Simulation summary

According to r2SCAN+rVV10, initially bare α-Al2O3(0001), after replacing 5.1 O per nm² by S (1.37 nm² cell) (remark: a rebuilt layer, which a real surface needn't reach) has an E<sub>v</sub> of the slab's upper half relative to E<sub>vac</sub> of -6.38 eV and a CBM of the slab's upper half vs. vacuum of -3.69 eV. According to r2SCAN+rVV10, the hydroxylated, reconstructed SrO-terminated (001) surface of tetragonal SrTiO<sub>3</sub>, with OH bridging two Sr and lattice OH, after replacing 3.3 OH per nm² by Cl (surface unit cell of 1.21 nm²) has an E<sub>v</sub> of the slab's upper half relative to E<sub>vac</sub> of -7.55 eV and a CBM of the slab's upper half vs. vacuum of -4.95 eV.